## rhombohedral neodymium oxyfluoride (R-3m)
r²SCAN shifted to the HSE06 gap results
refractive index at 589 nm (across c): 1.84
refractive index at 589 nm (along c): 1.81
experiment: NdOF (phase not stated): refractive index 1.82 (at 589 nm)

## rhombohedral Ga1 Na3 O12 S3 (R-3)
r²SCAN shifted to the HSE06 gap results
refractive index at 589 nm (across c): 1.59
refractive index at 589 nm (along c): 1.57

## rhombohedral Br1 F1 I1 La1 (R3m)
r²SCAN+rVV10 shifted to the HSE06 gap results
refractive index at 589 nm (across c): 2.04
refractive index at 589 nm (along c): 2.06

## BiAlO3 (R-3)
r²SCAN+rVV10 shifted to the HSE06 gap results
refractive index at 589 nm (across c): 2.11
refractive index at 589 nm (along c): 2.03

## C17H16N2O4S (P-1)
r²SCAN+rVV10 shifted to the HSE06 gap results
refractive index at 589 nm (at 39° from a): 1.56
refractive index at 589 nm (at 35° from c): 2.06
refractive index at 589 nm (at 44° from b): 2.28

## triclinic C9H10CuN6O (P-1)
r²SCAN+rVV10 shifted to the HSE06 gap results
refractive index at 589 nm (at 31° from a): 1.59
refractive index at 589 nm (at 14° from b): 1.96
refractive index at 589 nm (at 44° from c): 2.35

## Li5AmO5 (C2/m)
r²SCAN shifted to the HSE06 gap results
refractive index at 589 nm (at 22° from b): 1.93
refractive index at 589 nm (at 37° from a): 1.94
refractive index at 589 nm (at 50° from c): 1.99

## monoclinic Ba2 O8 Zr3 (C2/m)
r²SCAN shifted to the HSE06 gap results
refractive index at 589 nm (at 3° from a): 1.89
refractive index at 589 nm (nearly perpendicular to the ab plane): 1.95
refractive index at 589 nm (along b): 1.96

## monoclinic Cu2 S1 Se1 Te1 Zr1 (C2/m)
r²SCAN shifted to the HSE06 gap results
refractive index at 589 nm (along b): 3.20
refractive index at 589 nm (perpendicular to the bc plane): 3.53
refractive index at 589 nm (along c): 3.71

## hexagonal Cs1 Na1 O4 Se1 (P63)
r²SCAN shifted to the HSE06 gap results
refractive index at 589 nm (across c): 1.57
refractive index at 589 nm (along c): 1.56

## monoclinic BiS2 (bismuth disulfide) (P21)
r²SCAN shifted to the HSE06 gap + SOC results
refractive index at 589 nm (along b): 4.12
refractive index at 589 nm (along a): 4.50
refractive index at 589 nm (perpendicular to the ab plane): 4.60

## K2Cu2PaTe4 (C2/m)
r²SCAN+rVV10 shifted to the HSE06 gap results
refractive index at 589 nm (perpendicular to the ab plane): 2.80
refractive index at 589 nm (at 3° from b): 3.17
refractive index at 589 nm (at 3° from a): 3.45